When the (100) facet of TiPdNiAu [I4̄m2, no. 119] (d_slab = 7.7 Å) is calculated with HSE06, the density of states within about 0.2 eV of the Fermi level is 0.549 states/eV per atom. We ran PBEsol on a Ti dopant on a Mo site (Ti_Mo) (site 2 of 2) in Zn₃Mo₂O₉ [P2₁/m, no. 11] (on 1 of 4 sublattice sites) (remark: doubtful: the moment doesn't fit the electron count, so bands are partly filled on this k-mesh) and found that its net spin moment of the cell is 1.839 μB and its largest spin moment on one atom is 0.244 μB.